Computed values

α-GaN, interstitial tantalum atom (Ta_i), total magnetic moment 0 μB for q = +5 and 1 μB for q = +4
functional: hybrid DFT (HSE06)
remark: the same atoms are lower as another defect; an unsure charge correction; such energies were too low in their lab check
classical (Franck-Condon) emission energy for radiative electron capture at charge +5: 1.76 eV
E_opt (vertical), hole photoionization to the valence band from charge +5: 1.45 eV

monoclinic ZrO2 in P21/c, Ga on Zr's site, net spin 1 μB at charge 0 and 0 μB at charge -1
functional: HISS
remark: the same atoms are lower as another defect; such values missed their lab check
classical (Franck-Condon) emission energy for radiative electron capture at charge 0: 3.15 eV

hexagonal La2O3, strontium atom occupying a lanthanum lattice site (Sr_La), total magnetic moment 2 μB for q = +1 and 1 μB for q = 0
functional: DD-r2SCAN
remark: the same atoms are lower as another defect; such values missed their lab check
classical (Franck-Condon) emission energy for radiative electron capture at charge +1: 3.99 eV

diamond cubic Si in Fd-3m, no. 227, silicon interstitial complexed with substitutional arsenic (Si_i–As_Si), total magnetic moment 1 μB for q = 0 and 0 μB for q = -1
functional: DD-r2SCAN
remark: it has rearranged away from the named sites; such values missed their lab check
classical (Franck-Condon) emission energy for radiative electron capture at charge 0: 0.27 eV
vertical photoionisation energy for electron release from charge state -1: 0.51 eV
vertical emission energy for radiative capture of a hole by the defect in charge state -1: 0.64 eV
E_opt (vertical), hole photoionization to the valence band from charge 0: 0.88 eV

diamond-cubic Ge in Fd-3m, no. 227, substitutional technetium (Tc_Ge), total magnetic moment 1 μB for q = 0 and 0 μB for q = -1
functional: HISS
remark: such values missed their lab check
classical (Franck-Condon) emission energy for radiative electron capture at charge 0: 0.68 eV
vertical photoionisation energy for electron release from charge state -1: 0.80 eV
vertical emission energy for radiative capture of a hole by the defect in charge state -1: 0.27 eV
E_opt (vertical), hole photoionization to the valence band from charge 0: 0.39 eV

quartz (SiO2) in P3221, no. 154, vacant silicon site complexed with a phosphorus atom occupying a silicon lattice site (Va_Si–P_Si), spin state with total moment 1 μB for defect charge 0 and 0 μB for defect charge -1, metastable form of the defect at charge -1
functional: DFT (r2SCAN)
remark: such energies were too low in their lab check
classical (Franck-Condon) emission energy for radiative electron capture at charge 0: 0.93 eV
vertical photoionisation energy for electron release from charge state -1: 5.64 eV
vertical emission energy for radiative capture of a hole by the defect in charge state -1: 0.97 eV
E_opt (vertical), hole photoionization to the valence band from charge 0: 5.67 eV

baddeleyite-type HfO2, vacant oxygen site complexed with a nitrogen atom occupying an oxygen lattice site (Va_O–N_O), 4-fold Hf-coordinated O site (mean distance 2.20 Å) and 3-fold Hf-coordinated O site (mean distance 2.08 Å), total magnetic moment 0 μB for q = +1 and 1 μB for q = 0
functional: HISS
remark: such values missed their lab check
classical (Franck-Condon) emission energy for radiative electron capture at charge +1: 0.66 eV
vertical photoionisation energy for electron release from charge state 0: 3.18 eV

beta-Ga2O3 in C2/m, no. 12, cobalt atom occupying a gallium lattice site (Co_Ga), 6-coordinate Ga site, mean Ga–O bond length 2.00 Å, spin-only moments 0 μB (charge 0) and 1 μB (charge -1), charge -1 in a higher-lying local minimum
functional: DFT (r2SCAN)
remark: the spin is unsure; a lower electronic state was found; the host also self-traps holes; such energies were too low in their lab check
vertical emission energy for radiative capture of a hole by the defect in charge state -1: 1.69 eV

bixbyite In2O3 in Ia-3, Mn on In's site, on the In site with 6 O neighbours at a mean 2.18 Å, net spin 3 μB at charge +1 and 4 μB at charge 0, in a metastable form at charge 0
functional: hybrid DFT (HSE06)
remark: the host also self-traps holes; such energies were too low in their lab check
vertical emission energy for radiative capture of a hole by the defect in charge state 0: 0.69 eV

C in Fd-3m, S on C's site next to a vacancy of C, net spin 0 μB at charge 0 and 1 μB at charge -1
functional: DD-r2SCAN
remark: such values missed their lab check
classical (Franck-Condon) emission energy for radiative electron capture at charge 0: 1.62 eV
vertical photoionisation energy for electron release from charge state -1: 2.06 eV
vertical emission energy for radiative capture of a hole by the defect in charge state -1: 3.53 eV
E_opt (vertical), hole photoionization to the valence band from charge 0: 3.96 eV

ZrHfO4 in Pc, no. 7, sulfur atom occupying an oxygen lattice site (S_O), O site, 2 Hf + 1 Zr neighbours at a mean 2.11 Å, net moment 1 μB at charge +3 and 0 μB at charge +2, metastable form at charge +2
functional: DD-r2SCAN
remark: one charge is never the lowest (negative U); such values missed their lab check
classical (Franck-Condon) emission energy for radiative electron capture at charge +3: 3.41 eV

zinc blende AlAs, aluminum antisite on the arsenic site (Al_As), total magnetic moment 3 μB for q = +1 and 2 μB for q = 0
functional: hybrid DFT (HSE06)
remark: such energies were too low in their lab check
classical (Franck-Condon) emission energy for radiative electron capture at charge +1: 1.03 eV
vertical photoionisation energy for electron release from charge state 0: 1.62 eV
vertical emission energy for radiative capture of a hole by the defect in charge state 0: 0.46 eV
E_opt (vertical), hole photoionization to the valence band from charge +1: 1.06 eV

cubic Y2O3, vanadium atom occupying an yttrium lattice site, 6-fold O-coordinated Y site, mean distance 2.28 Å, total magnetic moment 0 μB for q = +2 and 1 μB for q = +1
functional: HISS
remark: such values missed their lab check
classical (Franck-Condon) emission energy for radiative electron capture at charge +2: 2.85 eV
vertical photoionisation energy for electron release from charge state +1: 5.82 eV

4H-SiC, carbon interstitial complexed with a sulfur atom occupying a carbon lattice site (C_i–S_C), at the h site of C, total magnetic moment 1 μ_B for q = +1 and 0 μ_B for q = 0, metastable configuration for q = +1
functional: DD-r2SCAN
remark: it has rearranged away from the named sites; such values missed their lab check
classical (Franck-Condon) emission energy for radiative electron capture at charge +1: 1.44 eV
vertical photoionisation energy for electron release from charge state 0: 3.11 eV
vertical emission energy for radiative capture of a hole by the defect in charge state 0: 0.39 eV
E_opt (vertical), hole photoionization to the valence band from charge +1: 2.06 eV

HfSiO4 in I41/amd, no. 141, zinc atom occupying a hafnium lattice site (Zn_Hf), total magnetic moment 2 μB for q = +2 and 1 μB for q = +1
functional: DD-r2SCAN
remark: the same atoms are lower as another defect; such values missed their lab check
classical (Franck-Condon) emission energy for radiative electron capture at charge +2: 6.17 eV
E_opt (vertical), hole photoionization to the valence band from charge +2: 2.41 eV

anatase TiO2 in I41/amd, Zn on Ti's site, net spin 2 μB at charge +2 and 1 μB at charge +1
functional: HISS
remark: the same atoms are lower as another defect; such values missed their lab check
classical (Franck-Condon) emission energy for radiative electron capture at charge +2: 1.68 eV

alpha-Al2O3 in R-3c, C on Al's site next to a vacancy of O, net spin 0 μB at charge +1 and 1 μB at charge 0, in a metastable form at charge 0
functional: HISS
remark: one charge is never the lowest (negative U); such values missed their lab check
classical (Franck-Condon) emission energy for radiative electron capture at charge +1: 2.35 eV
vertical photoionisation energy for electron release from charge state 0: 5.79 eV
vertical emission energy for radiative capture of a hole by the defect in charge state 0: 3.65 eV
E_opt (vertical), hole photoionization to the valence band from charge +1: 7.10 eV

zinc blende GaSb, antimony antisite on the gallium site (Sb_Ga), total magnetic moment 0 μB for q = +2 and 1 μB for q = +1
functional: HISS
remark: such values missed their lab check
classical (Franck-Condon) emission energy for radiative electron capture at charge +2: 0.46 eV
vertical photoionisation energy for electron release from charge state +1: 0.66 eV
vertical emission energy for radiative capture of a hole by the defect in charge state +1: 0.42 eV
E_opt (vertical), hole photoionization to the valence band from charge +2: 0.62 eV

rutile SnO2 in P42/mnm, Hg on Sn's site, net spin 2 μB at charge 0 and 1 μB at charge -1
functional: DFT (r2SCAN)
remark: such energies were too low in their lab check
classical (Franck-Condon) emission energy for radiative electron capture at charge 0: 0.12 eV
vertical photoionisation energy for electron release from charge state -1: 1.47 eV
vertical emission energy for radiative capture of a hole by the defect in charge state -1: 0.31 eV
E_opt (vertical), hole photoionization to the valence band from charge 0: 1.66 eV

zinc blende CdTe, osmium atom occupying a cadmium lattice site (Os_Cd), total magnetic moment 0 μB for q = +2 and 1 μB for q = +1
functional: DFT (r2SCAN)
remark: such energies were too low in their lab check
classical (Franck-Condon) emission energy for radiative electron capture at charge +2: 0.62 eV
vertical photoionisation energy for electron release from charge state +1: 1.06 eV
vertical emission energy for radiative capture of a hole by the defect in charge state +1: 0.11 eV
E_opt (vertical), hole photoionization to the valence band from charge +2: 0.56 eV